First-principles data

When Fm-3m BaTe(100) on P63mc CdSe(10-10) is calculated with r²SCAN+rVV10, the work of separation is 0.443 J/m2, the shortest interatomic distance across the interface is 2.84 angstrom and the potential step due to the interface dipole is -1.14 eV. When a fcc Al(111)/hexagonal AlB2(0001) stack is calculated with r²SCAN+rVV10, the work of separation is 2.58 J/m2, the shortest interatomic distance across the interface is 2.18 angstrom and the Φ(Al) − Φ(AlB2) is -1.84 eV.